Simulation summary

According to LAK with a full core hole on r2SCAN geometries, an O atom (neighbours Ga at 1.79 Å (which has 4 O), Zn at 2.01 Å (5 O), In at 2.06 Å (6 O)) in a-InGaZnO4 (cooling rate 270 K/ps) (defect-free, quenched sample 8, 1 eV broadening, energy scale calibrated to ZnO's measured peak) (remark: not checked against measurements; a learned potential made the glass) has an O K-edge XAS peak cross-section (1st of 3 peaks) of 0.95 Mb, an O K-edge XAS peak cross-section (peak 2 of 3) of 0.56 Mb and an O K-edge XANES intensity at the top of peak 3 of 3 (as a cross section) of 0.56 Mb.
According to r2SCAN with half a core hole, an O atom (of a hydroxyl; neighbours Zn at 2.04 Å (which has 5 O), In at 2.23 Å (5 O), In at 2.36 Å (6 O); H at 0.992 Å; 0.99 Å from the defect) at interstitial H (charge +1; as a hydroxyl; nearest metals Zn at 2.4 Å, In at 2.6 Å, Zn at 2.7 Å, In at 2.7 Å and In at 2.8 Å) in amorphous In-Zn oxide (In:Zn = 5:1) (1 eV broadening, energy scale calibrated to ZnO's measured peak) (remark: not checked against measurements; a learned potential made the glass) has an O K-edge XAS peak cross-section (1st of 2 peaks) of 1.36 Mb and an O K-edge XAS peak cross-section (peak 2 of 2) of 0.51 Mb.
According to LAK with a full core hole on r2SCAN geometries, an O atom (neighbours In at 2.12 Å (which has 5 O), In at 2.15 Å (6 O), In at 2.39 Å (6 O), In at 2.40 Å (6 O)) in indium zinc oxide (amorphous, 2 In per 1 Zn) (defect-free, quenched sample 2, 1 eV broadening, energy scale calibrated to ZnO's measured peak) (remark: not checked against measurements; a learned potential made the glass) has an O K-edge XAS peak cross-section (1st of 3 peaks) of 1.49 Mb, an O K-edge XAS peak cross-section (peak 2 of 3) of 0.63 Mb and an O K-edge XANES intensity at the top of peak 3 of 3 (as a cross section) of 0.61 Mb.
At the r2SCAN with a full core hole level, an O atom (neighbours Ga at 1.83 Å (which has 4 O), Ga at 1.84 Å (4 O), Zn at 1.95 Å (4 O), Zn at 2.33 Å (5 O)) in gallium zinc oxide (amorphous, 1 Ga per 1 Zn) (defect-free, quenched sample 6, 1 eV broadening, energy scale calibrated to ZnO's measured peak) (remark: not checked against measurements; a learned potential made the glass) shows an O K-edge XAS peak cross-section (1st of 3 peaks) of 0.98 Mb, an O K-edge XAS peak cross-section (peak 2 of 3) of 1.09 Mb and an O K-edge XANES intensity at the top of peak 3 of 3 (as a cross section) of 0.62 Mb.
According to LAK with a full core hole on r2SCAN geometries, an O atom (neighbours Ga at 1.83 Å (which has 4 O), Ga at 1.87 Å (4 O), Ga at 1.89 Å (4 O)) in indium gallium oxide (amorphous, 1 In per 5 Ga) (defect-free, quenched sample 4, 1 eV broadening, energy scale calibrated to ZnO's measured peak) (remark: not checked against measurements; a learned potential made the glass) has an O K-edge XAS peak cross-section (1st of 4 peaks) of 1.53 Mb, an O K-edge XAS peak cross-section (peak 2 of 4) of 0.68 Mb, an O K-edge XANES intensity at the top of peak 3 of 4 (as a cross section) of 0.42 Mb and a peak absorption cross section σ_peak at the oxygen K edge (4th peak out of 4) of 0.42 Mb.
According to r2SCAN with a full core hole, an O atom (neighbours Ga at 1.83 Å (which has 4 O), Zn at 1.91 Å (4 O), In at 2.08 Å (5 O)) in amorphous InGaZnO_x (In/Ga/Zn molar ratio 2/1/3) (defect-free, quenched sample 3, 1 eV broadening, energy scale calibrated to ZnO's measured peak) (remark: not checked against measurements; a learned potential made the glass) has an O K-edge XAS peak cross-section (1st of 3 peaks) of 1.18 Mb, an O K-edge XAS peak cross-section (peak 2 of 3) of 0.87 Mb and an O K-edge XANES intensity at the top of peak 3 of 3 (as a cross section) of 0.43 Mb.
According to LAK with a full core hole on r2SCAN geometries, an O atom (neighbours Zn at 1.93 Å (which has 4 O), In at 2.05 Å (5 O), In at 2.13 Å (6 O); 3.23 Å from the defect) at an O vacancy (charge +2; the missing O was bonded to 3 Zn; nearest metals Zn at 2.1 Å, Zn at 2.2 Å, Zn at 2.8 Å, Zn at 2.8 Å and Zn at 3.2 Å) in indium zinc oxide (amorphous, 1 In per 2 Zn) (1 eV broadening, energy scale calibrated to ZnO's measured peak) (remark: not checked against measurements; a learned potential made the glass) has an O K-edge XAS peak cross-section (1st of 2 peaks) of 0.66 Mb and an O K-edge XAS peak cross-section (peak 2 of 2) of 0.93 Mb.
According to r2SCAN with half a core hole, an O atom (neighbours Zn at 1.92 Å (which has 4 O), Ga at 1.94 Å (5 O), Zn at 1.96 Å (4 O), Zn at 2.09 Å (4 O)) in amorphous In-Ga-Zn oxide (In:Ga:Zn = 1:3:6) (defect-free, quenched sample 7, 1 eV broadening, energy scale calibrated to ZnO's measured peak) (remark: not checked against measurements; a learned potential made the glass) has an O K-edge XAS peak cross-section (1st of 4 peaks) of 0.96 Mb, an O K-edge XAS peak cross-section (peak 2 of 4) of 0.80 Mb, an O K-edge XANES intensity at the top of peak 3 of 4 (as a cross section) of 0.95 Mb and a peak absorption cross section σ_peak at the oxygen K edge (4th peak out of 4) of 0.67 Mb.